First-principles data

We ran PBE0 on In3Al2GaAs3Sb3 in P31m and found that its energy of mixing from InGaAsSb and InAlAsSb in the P3m1 structure is 0.693 meV/atom.

We ran DFT-PBEsol on a Ga$_{\mathrm{Zn}}$ center in monoclinic Cd$_{2}$Zn$_{2}$Se$_{3}$Te in C2 (x_Ga = 25%) and found that its theoretical widest gap near the Fermi level is 0.401 eV and its theoretical gap between filled and empty levels is 0.000 eV.

We ran HISS on monoclinic Sn$_{2}$Si$_{6}$C$_{5}$Ge$_{3}$ in Pm and found that its density of states within about 0.4 eV of the Fermi level is 0.107 states/eV per atom.

We ran DFT-r2SCAN on a neutral B$_{\mathrm{i}}$ center in orthorhombic CoNiInSb in Pmma (32-site supercell, all Δμ = 0 relative to the elemental phases) (remark: doubtful: it includes the strain energy of another functional's geometry) and found that its formation energy is 1.49 eV.

When the (010) surface plane of Al2GaInP2Sb2 in Cm (6.2 Å thick film) is calculated with DFT-r2SCAN, the surface energy is 0.55 J/m².

We ran DFT-r2SCAN on orthorhombic ZrTi$_{2}$Co$_{2}$Si$_{3}$ in Cmcm and found that its volume is 14.1 Å³ per atom.

We ran HSE06+D3 on monoclinic TiSn$_{2}$S$_{2}$Se$_{4}$ in C2/m and found that its volume is 24.4 Å³ per atom.

When tetragonal Li$_{2}$TlI$_{3}$ in P-4m2 is calculated with DFT-r2SCAN, the elastic constant C44 is 5.52 GPa, the Poisson's ratio (Hill average) is 0.344, the longitudinal speed of sound in a polycrystal is 2.297 km/s, the transverse speed of sound in a polycrystal is 1.120 km/s and the elastic Debye temperature is 114.9 K.

When a sheet of monoclinic NiS$_{6}$F$_{2}$ in C2/m (2-layer stack) is calculated with rVV10 (remark: not the ground state), the magnetic moment is 0.22 μB per atom.

When monoclinic Ag$_{2}$Al$_{2}$SeS$_{3}$ in C2 is calculated with DFT-r2SCAN, the bulk modulus is 67 GPa.

We ran DFT-PBEsol on hexagonal Sr$_{2}$Mg$_{6}$Sn$_{3}$ in P-62m (remark: without LO-TO splitting) and found that its highest zone-center phonon is 283 cm⁻¹.

When orthorhombic SrCaGa$_{2}$ in Amm2 is calculated with DFT-HSE06 (remark: doubtful: it includes the strain energy of another functional's geometry), the formation energy is -0.42 eV per atom.

We ran DFT-r2SCAN on cubic Zr$_{4}$Rh$_{4}$Sb$_{3}$As in P-43m and found that its transverse speed of sound in a polycrystal is 2.858 km/s and its elastic Debye temperature is 348.6 K.

We ran DFT-HSE06 on a (11-20)-oriented surface of rhombohedral Mg$_{2}$Zn$_{3}$S$_{4}$Te in R3m (7.9 Å thick layer) and found that its electron affinity is 3.14 eV.

We ran WC on Pb substituting for Li (site 1 of 2) in Li2ZnGeSe4 in Pc (1 in 8) (remark: doubtful: it includes the strain energy of another functional's geometry) and found that its substitution energy is 2.34 eV.

When the (101) surface of Ni5Cu in P4/mmm (7.2 Å film) is calculated with DFT-HSE06, the density of states within about 0.2 eV of the Fermi level is 0.310 states/eV per atom, the spin polarisation near the Fermi level is -23.34 % and the largest spin moment on one atom is 1.100 μB.